Q: What does OFR2 give for As on the Se site (4-fold site) in CuBSe2 (C2/m, monoclinic) (1 out of 16) (remark: doubtful: it includes the strain energy of another functional's geometry)?
A: The energy of substitution is 1.08 eV.

Q: What does HSE03 give for MgNb2Ir3 (110) (P4/mmm, tetragonal) (8.2 Å thick layer)?
A: The calculated E_gap is 0.00 eV.

Task: estimate the DFT-r2SCAN result for a slab cut parallel to the (100) plane of Fe5Rh (~13 Å thick).
Answer: total magnetic moment per atom 2.53 μ_B/atom

Task: estimate the WC result for K2HOBr (100) (P21/m, monoclinic) (19.0 Å thick layer) (remark: doubtful: it includes the strain energy of another functional's geometry).
Answer: specific surface energy 0.18 J m-2

Q: What does DFT-PBEsol give for HfNi2B2 (100) (I4/mmm, tetragonal) (10.2 Å thick layer)?
A: The WF is 4.55 eV.

Q: What does optPBE-vdW give for Hf5C4N (010) (Immm, orthorhombic) (4.6 Å thick layer)?
A: The WF is 3.02 eV.

Q: What does DFT-PBEsol give for Sn substituting for In in Y3Co3In (Cmcm) (1 in 6)?
A: The energy of substitution is -0.58 eV.

Q: What does DFT-r2SCAN give for RhCo (11-20) (P-3m1, trigonal) (7.8 Å thick layer)?
A: The average distance from each atom to its closest neighbor is 2.438 Å, the slab thickness between the outermost nuclei is 6.561 Å and the shortest interatomic distance is 2.294 Å.

Q: What does HSEsol give for Co5Ga4Al (110) (P4/mmm, tetragonal) (8.0 Å thick layer)?
A: The calculated E_gap is 0.00 eV.

Task: estimate the optPBE-vdW result for La3Zn8In3 (C2/m).
Answer: electronic density of states near the Fermi level (within about 0.4 eV) 0.548 states/eV per atom

Task: estimate the DFT-PBEsol result for Ga2BiSb (P-4m2, tetragonal).
Answer: formation energy referenced to the F-43m phases of GaSb and GaBi 7.002 meV atom⁻¹

Task: estimate the DFT-r2SCAN result for PbTe (P63/mmc).
Answer: Voigt–Reuss–Hill shear modulus 21.63 GPa, isotropic Young's modulus in the Voigt–Reuss–Hill (VRH) scheme 55.22 GPa, c11 56.91 GPa, c12 27.91 GPa, c13 32.72 GPa and c33 75.38 GPa
When PbTe (Fm-3m) is measured, the Young's modulus is 54.1 GPa (300 K, ultrasonic pulse-echo). When PbTe (cubic, Fm-3m) is measured, the shear modulus is 22 GPa (293 K, polycrystal average from single-crystal data).